Ba4H4At3I in I4mm, no. 107 | PBEsol | V/N: 29 Å^3/atom